Calculated properties

Task: estimate the HSE06 on r2SCAN+rVV10 geometries result for antipolar orthorhombic (Pbca) HfO2 with Mg on 6.25% of the cation sites and Nb on 12.5% of the cation sites (stress-free, one quasi-random Hf26Nb4Mg2O64 cell) (remark: not checked against measurements).
Answer: highest filled level relative to the polar Pca21 phase's (aligned at the anions) 0.11 eV and lowest empty level relative to the polar Pca21 phase's (aligned at the anions) -0.12 eV

Task: estimate the HSE06 on r2SCAN+rVV10 geometries result for HfO₂, tetragonal, S.G. P42/nmc, cation sites 6.25% La and 6.25% V (fully relaxed, single Hf₂₈La₂V₂O₆₄ SQS) (remark: not checked against measurements; the tetragonal cell is distorted, and is tetragonal only on average).
Answer: highest filled level relative to the polar Pca21 phase's (aligned at the anions) 0.04 eV and lowest empty level relative to the polar Pca21 phase's (aligned at the anions) 0.61 eV

Task: estimate the HSE06 on r2SCAN+rVV10 geometries result for yttrium and vanadium co-doped Hf₀.₅Zr₀.₅O₂, monoclinic P21/c polymorph, 9.38% and 9.38% of cation sites respectively (fully relaxed, single Hf₁₃Zr₁₃Y₃V₃O₆₄ SQS) (remark: not checked against measurements; the polar phase is strongly distorted).
Answer: highest filled level relative to the polar Pca21 phase's (aligned at the anions) 0.09 eV and lowest empty level relative to the polar Pca21 phase's (aligned at the anions) -0.04 eV